Calculated properties

Ba1 Hf1 N2 (11-20) (R3m), film 7.3 angstroms in thickness by GGA-PBEsol → E_vac − E_CBM 2.44 eV
Mg2 O3 Zn1 (P2/m), Li atom occupying a Zn lattice site (LiZn), on 1 of 8 sublattice sites by r²SCAN → a-axis lattice constant 5.163 angstrom, unit-cell edge length b 2.982 angstrom, lattice parameter c 7.305 angstrom, average distance from the impurity site to the 6 nearest atoms 2.154 angstrom, relative variation of the volume per atom -0.738 %